[r2SCAN meta-GGA] W solute at the Σ5(310)[001] STGB in fcc Ir, on an Ir site at a distance of 1.8 Å from the grain boundary plane, 1 solute atom per 0.94 nm² of boundary (remark: this method missed its lab check): segregation energy ΔE_seg from a bulk Ir substitutional site (negative if bound) = 0.22 eV